First-principles data

r²SCAN run on YZrGa (space group #129) finished: electric field gradient Vzz at Ga = -0.93 ×10²¹ V/m², Ga quadrupolar asymmetry parameter ηQ = 0.00, Ga quadrupolar coupling constant CQ (absolute value) = 3.84 MHz, highest Ga NQR frequency = 1.92 MHz